Simulation summary

tetragonal Bi2 Co2 Ti1 Zr1 (P-4m2)
functional: r²SCAN
remark: doubtful
hole effective mass (harmonic mean over directions): 1.106 m_0

W2MoS6, sheet, +1% biaxial strain in its plane
functional: GGA-PBEsol
remark: doubtful
hole effective mass (harmonic mean over directions): 2.705 m_0

monoclinic Ga3 In5 Se5 Te3 (Cm), -3% strain along the [010] axis, no transverse cell relaxation
functional: DFT-LDA
hole effective mass (harmonic mean over directions): 0.106 m_0
E(ε) − E(0): 6.217 meV per atom
σ (uniaxial, tension positive): -2.401 GPa

orthorhombic Mo3 S8 W1 (Imm2), -1.2% equibiaxial strain in (010)
functional: DFT-LDA
hole effective mass (harmonic mean over directions): 0.727 m_0

orthorhombic Hf3 O8 Ti1 (C222), +2% equibiaxial strain in (001)
functional: GGA-PBE
remark: doubtful
hole effective mass (harmonic mean over directions): 2.371 m_0

In1 Te1, two-dimensional crystal
functional: GLLB-SC
hole effective mass (harmonic mean over directions): 2.445 m_0

rhombohedral Al1 Ga1 O3 (R3c)
functional: DFT-LDA
hole effective mass (harmonic mean over directions): 1.468 m_0

perovskite BaZrS3 (Pnma), +3% equibiaxial strain in (010)
functional: GGA-PBEsol
hole effective mass (harmonic mean over directions): 0.362 m_0
E(ε) − E(0): 19.21 meV per atom
⟨σ∥⟩ (tension positive): 4.137 GPa

Ge1 Sb2 Se2 Te2, two-dimensional crystal, both in-plane lattice constants changed by -0.75%
functional: RPBE
hole effective mass (harmonic mean over directions): 0.374 m_0

NaCa2Ta3O10 (P4/mmm)
functional: r²SCAN
remark: doubtful
hole effective mass (harmonic mean over directions): 2.128 m_0

natrite (Na2CO3), +1% equibiaxial strain in (010)
functional: GGA-PBE
remark: doubtful
hole effective mass (harmonic mean over directions): 3.091 m_0

Ga4AsP3 (P-43m), -1.2% uniaxial strain along [110]
functional: GGA-PBE
hole effective mass (harmonic mean over directions): 0.168 m_0
E(ε) − E(0): 1.323 meV per atom
σ (uniaxial, tension positive): -1.535 GPa

tetragonal Hf2 La1 Na1 O6 (I-42m), -1% equibiaxial strain in (110)
functional: r²SCAN
hole effective mass (harmonic mean over directions): 1.180 m_0
⟨σ∥⟩ (tension positive): -4.154 GPa

S1 Sb4 Se5, two-dimensional crystal
functional: GGA-PBEsol
remark: doubtful
hole effective mass (harmonic mean over directions): 1.028 m_0

Cs2AgBiCl6 double perovskite (Fm-3m), -2.4% biaxial strain in the (111) plane
functional: r²SCAN
hole effective mass (harmonic mean over directions): 0.422 m_0
E(ε) − E(0): 4.855 meV per atom
⟨σ∥⟩ (tension positive): -0.976 GPa

orthorhombic Ca2 Si1 (Pnma), cell parameters taken from Sr2Si
functional: GGA-PBEsol
hole effective mass (harmonic mean over directions): 0.278 m_0

orthorhombic Mg1 O10 Sn4 Zn1 (Amm2)
functional: PBEsol+U
remark: doubtful
hole effective mass (harmonic mean over directions): 1.528 m_0

rhombohedral Pb1 Te2 Zn1 (R3m)
functional: GGA-PBE
hole effective mass (harmonic mean over directions): 0.391 m_0

8H-ZnS, -1.6% equibiaxial strain in (0001)
functional: GGA-PBE
hole effective mass (harmonic mean over directions): 0.424 m_0
E(ε) − E(0): 5.341 meV per atom
⟨σ∥⟩ (tension positive): -2.478 GPa
expt.: unstrained ZnS (phase not stated): hole mass = 0.58 m_e (300 K, zincblende and wurtzite not distinguished)

orthorhombic Ge1 O4 Zr1 (Cmmm)
functional: GGA-PBE
hole effective mass (harmonic mean over directions): 1.769 m_0
E − E(P-4m2): -150.0 meV per atom

monoclinic Al1 Nb2 O8 Sc1 (Cm)
functional: rSCAN
remark: doubtful
hole effective mass (harmonic mean over directions): 4.688 m_0

half-Heusler ScNiSb
functional: GGA-PBEsol
remark: doubtful: the gap is so narrow that the bands may be inverted
hole effective mass (harmonic mean over directions): 0.355 m_0

trigonal Al3 Ga5 Se8 (P3m1)
functional: r²SCAN
hole effective mass (harmonic mean over directions): 0.382 m_0

Sr2H2ClBr (P4mm)
functional: r²SCAN
hole effective mass (harmonic mean over directions): 0.849 m_0

monoclinic Cs2 Pb1 Se3 (C2/m), cell parameters taken from Cs2SnSe3
functional: DFT-LDA
remark: doubtful
hole effective mass (harmonic mean over directions): 0.422 m_0

tetragonal Br1 Cl1 Li6 O2 (P4/mmm), +2% biaxial strain in (001), no Poisson relaxation
functional: TPSS
remark: doubtful
hole effective mass (harmonic mean over directions): 1.206 m_0

rhombohedral Cl6 Cs2 In1 Li1 (R-3m), -1.6% equibiaxial strain in (0001)
functional: r²SCAN
hole effective mass (harmonic mean over directions): 1.619 m_0
E(ε) − E(0): 2.506 meV per atom
⟨σ∥⟩ (tension positive): -0.783 GPa

rhombohedral Br6 Ca1 Pd1 (R-3)
functional: GGA-PBE
hole effective mass (harmonic mean over directions): 2.938 m_0
isotropic shear modulus μ (Hill approximation): 8.95 GPa
VRH-averaged elastic modulus E: 23.36 GPa
single-crystal elastic constant C11: 28.49 GPa
single-crystal elastic constant C12: 9.46 GPa

orthorhombic Br1 Cs1 Ge1 I2 (Pmmm), under uniaxial strain of +2% in the [100] direction
functional: GGA-PBEsol
hole effective mass (harmonic mean over directions): 0.307 m_0
E(ε) − E(0): 1.227 meV per atom
σ (uniaxial, tension positive): 0.534 GPa

monoclinic Ga1 N6 Sc5 (C2/m), cell parameters taken from Sc5InN6
functional: GGA-PBEsol
remark: doubtful: the gap is so narrow that the bands may be inverted
hole effective mass (harmonic mean over directions): 0.358 m_0

orthorhombic Mo1 Se4 Te4 W3 (Pmm2), under uniaxial strain of -3% in the [001] direction
functional: PBE+D3(BJ)
remark: doubtful
hole effective mass (harmonic mean over directions): 0.579 m_0

tetragonal Al2 As3 Ga2 P1 (P-4m2), +1% biaxial strain in (001), no Poisson relaxation
functional: r²SCAN
hole effective mass (harmonic mean over directions): 0.215 m_0
E(ε) − E(0): 2.568 meV per atom
⟨σ∥⟩ (tension positive): 1.757 GPa